- reaction Cu(hfac)2* → Cu(hfac)* + hfac* on Al-terminated θ-CuAl2(001) precovered with 15.9 Al per nm², 1.83 nm² cell, hfac: hexafluoroacetylacetonate: rev-vdW-DF2 (remark: this method missed its lab check on clean surfaces' barriers) transition-state energy relative to the gas-phase reactant -4.56 eV
- gas-phase reaction TeH(NMe2) → Te + HNMe2: ωB97M(2)//PBE0-D3(BJ) (remark: not checked against measurements; spin-orbit coupling is treated only roughly) enthalpy of reaction at 298 K 59.3 kJ/mol
- OH-terminated amorphous SiO2 (4.1 OH nm⁻²), reaction CF3C2H4SH → C3H4F3S* + H* (by S-H scission, opening one of the surface's Si-O bonds), 10 Pa gas pressure, 1.45 nm² cell: transition-state theory on r2SCAN+rVV10 (remark: this method missed its lab check on sticking probabilities; a lower path may exist; one patch of a glass that a learned potential made; the product can fall back, so it assumes a further step that takes 1 s; the slab has a lower form; with estimated vibrations) log10(net TOF / s⁻¹) at 150 °C, without competing reactions -10.5, log10(net TOF / s⁻¹) at 250 °C, without competing reactions -9.8, log10(net TOF / s⁻¹) at 350 °C, without competing reactions -10.5, log10(net TOF / s⁻¹) at 450 °C, without competing reactions -11.0
- ring-opening step cyclo[CCCCCH(O)CH]* -> CCHCH(O)CCC* on the Mo(110) surface: optB88-vdW//rev-vdW-DF2 (remark: not checked against measurements) reaction energy E_rxn, non-interacting separate adsorbates -0.86 eV